Computed values

* hexagonal MoSiC2 in P63mc, hexagonal: PET-OMat-S (machine-learned potential) ΔE_f 0.26 eV/atom
* MnCoNi2 in R3m: MACE-MPA-0 (machine-learned potential) ΔE_f 0.03 eV/atom
* orthorhombic Mg2Co3O5 in Imm2, orthorhombic: GGA-PBEsol ΔE_f -1.43 eV/atom
* tetragonal NbCo2Ni in P4/mmm, tetragonal: r²SCAN ΔE_f -0.12 eV/atom
* orthorhombic CoNi2Ge6 in Immm, orthorhombic: PET-OMat-S (machine-learned potential) ΔE_f -0.17 eV/atom
* Ni3Bi2S2 in C2/m: SevenNet-0 (machine-learned potential) ΔE_f -0.31 eV/atom
* trigonal MgZnAsCl in P3m1, trigonal: r²SCAN ΔE_f -0.67 eV/atom
* rhombohedral Ni4AgAuSn2 in R3m, rhombohedral: WC (remark: doubtful: it includes the strain energy of another functional's geometry) ΔE_f 0.04 eV/atom
* tetragonal La6CdInC2 in P4/mmm, tetragonal: SevenNet-0 (machine-learned potential) ΔE_f -0.33 eV/atom
* tetragonal molybdenum mononitride (MoN) in I4/mmm, tetragonal: optB88-vdW (remark: doubtful: it includes the strain energy of another functional's geometry) ΔE_f -0.53 eV/atom [experimental value: MoN (phase not stated): formation enthalpy = -70 kJ/mol]
* trigonal NiCo2Si6 in P-3m1, trigonal: GGA-PBEsol ΔE_f -0.57 eV/atom
* Hf2Ga6C in Fm-3m: LDA (remark: doubtful: it includes the strain energy of another functional's geometry) ΔE_f 0.19 eV/atom
* monoclinic Sc5AlN6 in C2/m, monoclinic: GGA-PBE (remark: doubtful: it includes the strain energy of another functional's geometry) ΔE_f -2.01 eV/atom
* monoclinic HfTiNbWN4 in P2/m, monoclinic: GGA-PBE (remark: doubtful: it includes the strain energy of another functional's geometry) ΔE_f -1.05 eV/atom
* rhombohedral Ni6MnO8 in R-3m, rhombohedral: GGA-PBEsol (remark: doubtful: it includes the strain energy of another functional's geometry) ΔE_f -0.91 eV/atom
* orthorhombic Pt3GeSi in Cmcm, orthorhombic: MACE-MPA-0 (machine-learned potential) ΔE_f -0.54 eV/atom
* Sr2HfZrO6 in P4/mmm: r²SCAN (remark: doubtful: it includes the strain energy of another functional's geometry) ΔE_f -3.66 eV/atom
* tetragonal Sr2TiN2Cl2 in I4/mmm, tetragonal: SevenNet-0 (machine-learned potential) ΔE_f -1.74 eV/atom
* monoclinic Si5GeP8 in Pm, monoclinic: r²SCAN ΔE_f 0.01 eV/atom
* orthorhombic CdMnZnTe3 in Imm2, orthorhombic: GGA-PBEsol ΔE_f -0.22 eV/atom
* rhombohedral CuNbS3 in R3c, rhombohedral: revPBE (remark: doubtful: it includes the strain energy of another functional's geometry) ΔE_f -0.53 eV/atom
* tetragonal MnFeNi6 in P4/mmm, tetragonal: LDA (remark: doubtful: it includes the strain energy of another functional's geometry) ΔE_f -0.01 eV/atom
* PbSnF4 in C2221, started as C2221 (form 1): WC (remark: doubtful: it includes the strain energy of another functional's geometry) ΔE_f -2.24 eV/atom
* Al2Co in P4/mmm: optB86b-vdW ΔE_f -0.43 eV/atom
* monoclinic NbSiO4 in P2, monoclinic: LDA (remark: doubtful: it includes the strain energy of another functional's geometry) ΔE_f -2.66 eV/atom
* monoclinic GeSi7 in Pm, monoclinic: GGA-PBEsol (remark: doubtful: it includes the strain energy of another functional's geometry) ΔE_f 0.01 eV/atom
* cubic Ba2SnTiO6 in Fm-3m, cubic: GGA-PBEsol ΔE_f -2.75 eV/atom
* NaBiS2 in I41/amd: PBE+D3 ΔE_f -0.81 eV/atom
* triclinic ZrW3O8 in P1, triclinic: GGA-PBEsol ΔE_f -2.13 eV/atom
* trigonal Ag2CuSn in P3m1, trigonal: GGA-PBEsol (remark: doubtful: it includes the strain energy of another functional's geometry) ΔE_f 0.17 eV/atom
* monoclinic AgScSSe in Cc, monoclinic: LDA ΔE_f -1.08 eV/atom
* monoclinic FeCd13 in C2/m, monoclinic: PET-OMat-S (machine-learned potential) ΔE_f 0.05 eV/atom